With r2SCAN, we obtain for Au_{i} migration in cubic CoSi2 (cobalt disilicide) (space group Fm-3m) a QB(Au, TS) from Bader charge analysis of -1.32 e, an Au magnetic moment at the saddle point of 0.0 Bohr magnetons, a saddle-point relaxation volume of 23.8 Å3, a shortest Au-Si interatomic distance at the saddle point of 2.33 Å and a shortest Au-Co interatomic distance at the saddle point of 2.55 Å.
With r²SCAN+rVV10, we obtain for NiCp2 adsorbed on hydroxylated anatase TiO2(001), with 4.7 terminal OH per nm² (undissociated, 0.78 molecules/nm²) (remark: the gap nearly closes, so it's sensitive to the cell and method; the real surface's reconstruction is left out) a shortest nonbonded distance from H of the adsorbed species to Ti of the substrate surface of 3.19 Å and a maximum adsorption-induced Ni–C bond length change of -0.028 Å.
Calculations on the gas-phase reaction SiH3I → SiH2 + HI with PBE0-D3(BJ) (remark: not checked against measurements; the saddle lies below the separated products) yield a ΔH‡ (298 K), one step of 280.9 kJ/mol and an entropy of activation at 298 K and 1 bar (one step) of 29 J/(mol K).
Calculations on the dissociation of gaseous SbCl2(NCO)⁻ into SbCl2 and NCO⁻ with ωB97M-V//ωB97X-D3(BJ) (remark: not checked against measurements) yield an energy change on dissociation at 0 K of 1.79 eV.
Calculations on Sn_{P} in zinc-blende boron monophosphide (space group F-43m) (charge state -1, free-carrier scattering neglected, defect concentration 1 × 10²⁰ cm⁻³, T = 300 K, RTA) with r²SCAN + T-matrix and Boltzmann transport (remark: this method missed its lab check on dopants that give free carriers) yield a phonon frequency f_50 at 50% of the accumulated κph of 6.0 THz and a cutoff phonon mean free path for 50% accumulation of κ_lat of 95 nm.
With rev-vdW-DF2//r²SCAN+rVV10, we obtain for the etch step (*Si)GeCl3 + *Si-Cl → *Si-*Si + GeCl4(g), where the two that stay were already bonded before the step (GeCl4 leaving, with a neighbour's Cl; once the site has reacted with 2 Cl2) on Si0.5Ge0.5(100)-(2×1), with one Cl on each dimer atom (site with one Ge atom initially bonded to three Cl (2.17, 2.17, 2.17 Å) and one Si (2.52 Å), 1.22 nm² surface cell) (remark: r2SCAN+rVV10 missed its lab check on barriers; a lower path may exist; includes the strain of a crowded layer; one random arrangement of the alloy) a reaction barrier of 0.27 eV, an activation energy of the reverse reaction, measured from the adsorbed products of 0.40 eV and an Ea,overall (largest rise from any state to a later one, incl. desorption) of 0.34 eV.
Calculations on CHCHCHCHCCHC adsorbed on the Ru(10-11) surface with RPBE//rev-vdW-DF2 (remark: the same calculation in rev-vdW-DF2 missed its lab check) yield a formation energy ΔEf with respect to gaseous CH4 and H2 of 8.04 eV.
With r²SCAN ΔSCF on r²SCAN+rVV10 geometries, we obtain for an O atom (in C2H4O2; bonded to H and C) of reacted acetic acid (inserted into a surface Si-Si bond) on Si(100)-(2×1), with one OH and one H on each dimer, and every OH on the same side of the row (coverage 0.85 per nm²) (remark: other products may be lower) a BE(O 1s) relative to E_vac of the surface prior to adsorption (single-line experimental calibration) of 537.39 eV.
With r2SCAN, we obtain for an O atom (bonded to 2 Ga and 1 Zn; to 1 In, 2 Ga and 1 Zn without the defect; 2.79 Å from the defect) at interstitial H (charge -1; as a hydroxyl; nearest metals In at 2.5 Å, Zn at 2.5 Å, In at 2.9 Å, Zn at 3.0 Å and In at 3.2 Å) in amorphous In-Ga-Zn oxide (In:Ga:Zn = 2:2:1) (remark: such values missed their lab check; a learned potential made the glass; metals trap two of the electrons, and in HSE06 such forms are almost never as stable as charge +1; includes a lasting rearrangement of the glass) a ¹⁷O C_Q of 3.73 MHz and an electric-field-gradient (EFG) asymmetry η of 0.47.
Calculations on the gas-phase dissociative electron attachment e⁻ + GeH2(py) → GeH(py)⁻ + H (py: pyridine) with B2GP-PLYP-D3(BJ)//ωB97X-D3(BJ) (remark: not checked against measurements) yield a reaction threshold energy from thermochemistry at 0 K of 2.24 eV.
Calculations on the removal of one surface atom as TiBr(g) on TiN(100) surface carrying 5.6 adsorbed bromine atoms per nm², with no adsorbates beforehand (surface unit cell of 0.71 nm²) with r²SCAN+rVV10 (remark: not checked against measurements; an upper bound) yield a ΔE_rem (minimum over sites found, any ligands supplied by the surface) of 7.68 eV.
With r2SCAN, we obtain for an O atom (neighbours Ga at 1.86 Å (which has 4 O), Zn at 2.05 Å (5 O), Ga at 2.06 Å (3 O), In at 2.36 Å (5 O); 2.63 Å from the defect) at an O vacancy (charge 0; the missing O was bonded to 2 In, 1 Ga and 1 Zn; nearest metals Ga at 1.5 Å, Zn at 2.2 Å, In at 2.3 Å, In at 2.8 Å and Ga at 3.3 Å) in amorphous phase of InGaZnO4 (270 K/ps quench) (remark: such values missed their lab check; a learned potential made the glass) a ¹⁷O C_Q of 2.72 MHz and an electric-field-gradient (EFG) asymmetry η of 0.67.
Calculations on the band of the antisymmetric deformation of CH3 bonded to Si (4 modes per cell) at the reacting site after the step O-H* + SiMe3Cl → O-SiMe2Cl* + CH4 on amorphous SiO2 with 4.1 OH per nm² (1.5 nm² cell) with PBEsol (remark: not checked against measurements; one small patch, and a learned potential made the glass; the product may have lower forms) yield an infrared intensity per cell for polarization perpendicular to the surface of 9.5 km/mol.
Calculations on a freestanding (111) thin film (t = 1.86 nm) of cubic Cu (copper) (space group Fm-3m) (thickness: 9 atomic layers, adsorbate: H (ordered, top side only), coverage: 9 atoms/nm²) with r2SCAN (remark: not checked against measurements) yield a hydrogen adsorption energy ΔE_ads per adatom (referenced to ½ H2, negative if favorable, without zero-point correction) of -0.27 eV.
With rev-vdW-DF2//r²SCAN+rVV10, we obtain for a neutral In atom on Ga's site in clean GaN(000-1)-2×2 with Ga adatoms (1.05 nm² cell) (remark: r2SCAN+rVV10 missed its lab check) a segregation energy from the sixth atomic layer to an adatom's place (negative if favourable) of -1.18 eV, a segregation energy, 6th atomic layer → 2nd atomic layer (negative = favourable) of -1.01 eV and a ΔE(6→4), negative when favorable of -0.05 eV.
With r²SCAN + T-matrix and Boltzmann transport, we obtain for Be on C's site in 4H-SiC (space group P63mc) (4H polytype, quasi-cubic (k) C site, charge -2, no free-carrier scattering, 1e20 defects/cm³) (remark: this method missed its lab check on dopants that give free carriers; the change in the bonds probably reaches beyond the atoms calculated) a mean phonon-defect scattering rate at 2 THz (mass perturbation only) of 0.00079 ns⁻¹, a mean phonon-defect scattering rate at 3 THz (mass perturbation only) of 0.0040 ns⁻¹, a mean phonon-defect scattering rate at 4 THz (mass perturbation only) of 0.013 ns⁻¹, a mean phonon-defect scattering rate at 6 THz (mass perturbation only) of 0.070 ns⁻¹, a mean phonon-defect scattering rate at 8 THz (mass perturbation only) of 0.27 ns⁻¹ and a mean phonon-defect scattering rate at 12 THz (mass perturbation only) of 0.49 ns⁻¹.